{"formula": "FrLa(SeO3)2", "sg": "C2/c, #15", "xc": "r2SCAN", "main component Vzz of the EFG tensor at Se [×10²¹ V/m²]": -34.8, "ηQ(Se)": 0.17}
{"formula": "AuBi", "sg": "P63/mmc, #194", "xc": "r2SCAN+rVV10", "main component Vzz of the EFG tensor at Bi [×10²¹ V/m²]": -7.93, "ηQ(Bi)": 0.00, "magnitude of the Bi quadrupole coupling constant [MHz]": 80.9, "maximum bismuth nuclear quadrupole resonance (NQR) frequency [MHz]": 13.5}
{"formula": "La2CuSiN", "sg": "P21/m, #11", "xc": "r2SCAN", "main component Vzz of the EFG tensor at N [×10²¹ V/m²]": 0.67, "ηQ(N)": 0.24, "magnitude of the N quadrupole coupling constant [MHz]": 0.333, "maximum nitrogen nuclear quadrupole resonance (NQR) frequency [MHz]": 0.270}
{"formula": "YPd2Au3", "sg": "Imm2, #44", "xc": "r2SCAN", "main component Vzz of the EFG tensor at Y [×10²¹ V/m²]": 0.86, "ηQ(Y)": 0.55, "main component Vzz of the EFG tensor at Pd [×10²¹ V/m²]": -10.2, "ηQ(Pd)": 0.02, "magnitude of the Pd quadrupole coupling constant [MHz]": 163, "maximum palladium nuclear quadrupole resonance (NQR) frequency [MHz]": 48.8}